Simulation summary

compound	system	method	remark	transport cross section at 100 eV [Å²]	transport cross section at 300 eV [Å²]	transport cross section at 1000 eV [Å²]	transport cross section at 3000 eV [Å²]
two-atom system of uncharged Mg and Fe in free space	lowest-energy state found, classical scattering from the repulsive branch, as a function of c.m. collision energy	scalar-relativistic CCSD(T)	not checked against measurements; less sure, as one determinant describes the pair poorly	2.86	1.63	0.751	0.345